## clean Ru(0001) surface, reaction [C2H3O2]* + Ru(C6H6)(chd) → [C2H3O2]Ru(C6H6)* + chd (Ru(C6H6)(chd) = (benzene)(1,3-cyclohexadiene)ruthenium) at a full inhibitor layer of acetic acid (bound by AcOH → C2H3O2* + ½ H2; 7.6 per nm²), less one molecule per cell,, 1.57 nm² cell
r²SCAN+rVV10 results
remark: not checked against measurements
overall reaction energy, separated reactants to separated products: 2.51 eV

## the aqueous cleavage of the Si-Br bond of Si(SiH3)3-Br (a cluster model of silicon after a halogen's etch) by water (helped by F⁻), 3 further explicit waters, etchant at 1 mol/L, associative path
PBE0-D3(BJ)/SMD//B3LYP-D4 results
remark: this method missed its lab check; no saddle was found, so a constrained structure stands in for it; in ωB97M-V/SMD it lies below a neighboring minimum, so is no barrier from that side
Gibbs free energy of the first transition state (Si-O bond formation) relative to the separated reactants at 25 °C: 29.2 kJ mol⁻¹

## amorphous In-Ga-Zn-O (In:Ga:Zn = 4:1:1), O atom (bonded to 4 In at 2.12 to 2.20 Å), defect-free, quenched sample 1
HSE06 on r²SCAN geometries results
remark: such values missed their lab check; a learned potential made the glass
NQCC C_Q for ¹⁷O: -1.46 MHz

## P replacing one Si atom in the outermost atomic layer of the Si-terminated (112) surface of tetragonal MoSi₂
r²SCAN+rVV10 on rescaled rev-vdW-DF2 geometries results
remark: the same calculation in rev-vdW-DF2 missed its lab check on pure metals
formation energy of substitutional P at the Si site relative to PH₃(g) − 3/2 H₂(g) and Si(s): -0.53 eV
ΔE_seg (this site minus the equivalent site at 4.4 Å depth): -0.47 eV

## H₂O on the mixed aluminum/iridium-terminated IrAl (110) surface
RPBE//rev-vdW-DF2 results
remark: the same calculation in rev-vdW-DF2 missed its lab check
adsorption energy E_ads (negative = bound): -0.24 eV

## InGaZnO₄ in a low-density amorphous state at 4.75 g/cm³, O atom (bonded to 2 In, 1 Ga and 1 Zn; 3.61 Å from the defect) at interstitial H (charge -1; as H on metal; nearest metals Ga at 1.7 Å, Zn at 1.8 Å, Ga at 3.1 Å, In at 3.4 Å and In at 3.5 Å)
HSE06 on r²SCAN geometries results
remark: such values missed their lab check; a learned potential made the glass; usually not the lowest form at this charge
NQCC C_Q for ¹⁷O: -1.95 MHz

## α-cristobalite SiO2(101) with 4.9 single silanols per nm², reaction O-H* + NbCl5 → O-NbCl4* + HCl (first ligand exchange), 1.63 nm² cell
RPBE//r²SCAN+rVV10 results
remark: r2SCAN+rVV10 missed its lab check on barriers
E_act (adsorbed reactants → TS): 0.68 eV
transition-state energy relative to the separated reactants: 0.92 eV
reverse barrier (from an intermediate): 0.59 eV
overall energy barrier including desorption (largest rise from any state to a subsequent one): 0.92 eV

## cyclo[C(O)CH2CH2CHCHCH2CH2CH] adsorbed on Cu(111)
rev-vdW-DF2 results
remark: this method missed its lab check
formation energy (gas-phase references: H₂O, CH₄, H₂): 8.09 eV

## reaction TiCl4* + SiI3* → TiCl3* + SiClI3* on Si-terminated TiSi(210) (axes b < c < a)
harmonic transition-state theory on optB88-vdW//rev-vdW-DF2 results
remark: the same calculation in rev-vdW-DF2 missed its lab check on barriers; an adsorbate has partly split; close to its periodic image, so may depend on the cell's size; only an estimate, as no saddle converged
log10 of the site-normalized forward rate constant in s⁻¹ at unit coverages, 200 °C: -3.7
log10 of the site-normalized forward rate constant in s⁻¹ at unit coverages, 300 °C: -0.8
log10 of the site-normalized forward rate constant in s⁻¹ at unit coverages, 400 °C: 1.3
log10(k_rev/s⁻¹) at 300 °C, per site at unit coverages: 3.3

## clean W(110) surface, reaction C2H5O* → C2H5* + O* at a full inhibitor layer of ethanol (bound by EtOH → C2H5O* + ½ H2; 6.7 per nm²), 1.48 nm² cell
r²SCAN+rVV10 results
O–C separation at the saddle point for the bond that breaks: 1.98 Å
lower bound on the magnitude of the imaginary vibrational frequency at the transition state: 695 cm^-1
ZPVE contribution to the activation energy: -0.10 eV

## clean Ge(111)-2x2, adatom model, reaction B2H6(g) → BH3* + BH3(g) (dissociative adsorption; one BH3 stays on the Ge rest atom) at an adatom and the nearest rest atom (bare Ge and bare Ge), 1.66 nm² cell
rev-vdW-DF2//r²SCAN+rVV10 results
remark: not checked against measurements
pre-reaction adsorption energy, negative when bound: -0.28 eV
reaction energy ΔE, separated reactants → separated products: 0.93 eV

## N2O adsorbed on bare β-Si3N4(0001), coverage 0.67 per nm², intact
r²SCAN+rVV10 results
remark: the surface is metastable, as it has a lower form
shortest bond length between an N atom of the adsorbate and an Si atom of the surface: 2.16 Å
shortest bond length between an O atom of the adsorbate and an Si atom of the surface: 1.69 Å
min d(N–N) (adsorbate–substrate): 1.37 Å
largest change in N-O bond length on adsorption: 0.197 Å
largest change in N-N bond length on adsorption: 0.135 Å